First-principles data

Task: estimate the r2SCAN+rVV10 with HSE06 band edges result for the fcc Au (111)/rhombohedral KLaO$_{2}$ (10$\bar{1}$4) contact, lattice match 2 (remark: this method failed a lab check: a barrier's change between two metals on one substrate).
Answer: electron barrier 3.31 eV and hole barrier 1.82 eV

Task: estimate the r2SCAN+rVV10 with HSE06 band edges result for the cubic VN (100)/monoclinic Ta$_{2}$O$_{5}$ (100) contact (remark: this method failed a lab check: a barrier's change between two metals on one substrate).
Answer: electron barrier 0.432 eV and hole barrier 4.25 eV

Q: What does r2SCAN+rVV10 with HSE06 band edges give for the trigonal TiSe$_{2}$ (0001)/cubic Cs$_{2}$TeCl$_{6}$ (111) contact (remark: this method failed a lab check: a barrier's change between two metals on one substrate)?
A: The electron barrier is 2.04 eV and the hole barrier is 1.14 eV.

Task: estimate the r2SCAN+rVV10 with HSE06 band edges result for the fluorite-type NiSi$_{2}$ (111)/tetragonal InGaAs$_{2}$ (100) [zincblende (110)] contact (remark: this method failed a lab check: a barrier's change between two metals on one substrate).
Answer: electron barrier -0.0574 eV and hole barrier 0.616 eV

Q: What does r2SCAN+rVV10 with HSE06 band edges give for the orthorhombic Cu$_{2}$SnTe$_{3}$ (010)/tetragonal AgInS$_{2}$ (101) contact, lattice match 2 (remark: this method failed a lab check: a barrier's change between two metals on one substrate)?
A: The electron barrier is 0.479 eV and the hole barrier is 0.975 eV.

Q: What does r2SCAN+rVV10 with HSE06 band edges give for the TaN (11$\bar{2}$0) [P$\bar{6}$m2]/monoclinic ScAl$_{3}$N$_{4}$ (010) [wurtzite (11-20)] contact (remark: this method failed a lab check: a barrier's change between two metals on one substrate)?
A: The electron barrier is 2.35 eV and the hole barrier is 2.69 eV.

Q: What does r2SCAN+rVV10 with HSE06 band edges give for the cubic TaC (100)/tetragonal Ga$_{2}$AsP (100) [zincblende (110)] contact, lattice match 3 (remark: this method failed a lab check: a barrier's change between two metals on one substrate)?
A: The electron barrier is 1.11 eV and the hole barrier is 0.651 eV.

Task: estimate the r2SCAN+rVV10 with HSE06 band edges result for monolayer WSSe (S side down) on NbS2 (remark: this method failed a lab check: a barrier's change between two contacts, against spectra).
Answer: electron barrier 1.77 eV and hole barrier 0.160 eV

Task: estimate the r2SCAN with HSE06 band edges result for Rh on SiGe(110).
Answer: electron barrier 0.716 eV and hole barrier 0.319 eV

Task: estimate the r2SCAN+rVV10 with HSE06 band edges result for the tetragonal YB$_{4}$ (100)/orthorhombic Ag$_{2}$O$_{3}$ (110) contact (remark: this method failed a lab check: a barrier's change between two metals on one substrate).
Answer: electron barrier 0.156 eV and hole barrier 1.55 eV

Q: What does r2SCAN+rVV10 with HSE06 band edges give for I-42m V3S(110) on Cmc21 BaMgF4(010) (remark: this method failed a lab check: a barrier's change between two metals on one substrate)?
A: The electron barrier is 2.05 eV and the hole barrier is 7.42 eV.

Q: What does r2SCAN+rVV10 with HSE06 band edges give for the cubic Laves phase PrPt$_{2}$ (111)/foordite SnNb$_{2}$O$_{6}$ (100) contact (remark: this method failed a lab check: a barrier's change between two metals on one substrate; 4f levels left out)?
A: The electron barrier is 0.281 eV and the hole barrier is 2.20 eV.

Task: estimate the r2SCAN+rVV10 with HSE06 band edges result for P21/m HfTe3(001) on R-3 CaPdF6(01-12) (remark: this method failed a lab check: a barrier's change between two metals on one substrate).
Answer: electron barrier 0.671 eV and hole barrier 3.76 eV

Q: What does r2SCAN with HSE06 band edges give for Li on CdSe(0001) (remark: this method failed a lab check: a barrier's change between two contacts on one III–V crystal; this method failed a lab check: a barrier's change between two nitrides or other such compounds on Si or Ge)?
A: The electron barrier is -1.22 eV and the hole barrier is 2.64 eV.

Q: What does r2SCAN+rVV10 with HSE06 band edges give for Cmcm ZrSi(010) on P63/mmc BaAgP(0001) (remark: this method failed a lab check: a barrier's change between two metals on one substrate)?
A: The electron barrier is 0.943 eV and the hole barrier is -0.208 eV.

Task: estimate the r2SCAN+rVV10 with HSE06 band edges result for Cr(110) on LaPO4(001) (monazite structure).
Answer: electron barrier 2.83 eV